DFT results

| formula | space group | system | functional | remark | result |
|---|---|---|---|---|---|
| Sr<sub>2</sub>Zn<sub>3</sub>Ga<sub>5</sub> | P-4m2, tetragonal | - | HSE06 | doubtful | density of states N(E) averaged over approximately E<sub>F</sub> ± 0.4 eV 0.268 states/eV per atom |
| Ba<sub>3</sub>Sn<sub>2</sub>BiO<sub>9</sub> | P-3m1, trigonal | neutral Ba monovacancy (VBa) (site 2 of 2), cell size N<sub>atoms</sub> = 30 | LDA | doubtful: the average over energy may be far from the value at the Fermi level itself, and can even change the other way | density of states N(E) averaged over approximately E<sub>F</sub> ± 0.4 eV 0.318 states/eV per atom |
| Sr<sub>6</sub>Au<sub>9</sub>Ag<sub>3</sub>Al<sub>10</sub>Cd<sub>2</sub> | P2, monoclinic | close dopant pair | r²SCAN | - | density of states N(E) averaged over approximately E<sub>F</sub> ± 0.4 eV 0.446 states/eV per atom |
| ZrNb<sub>4</sub>CrC<sub>6</sub> | P2/m, monoclinic | neutral C monovacancy (VC) (site 1 of 4), cell size N<sub>atoms</sub> = 24 | PBEsol | not the ground state | density of states N(E) averaged over approximately E<sub>F</sub> ± 0.4 eV 0.418 states/eV per atom; spin polarization near the Fermi level 11.86 %; total spin magnetic moment of the cell 2.89 μ_B; maximum local spin moment 1.717 μ_B |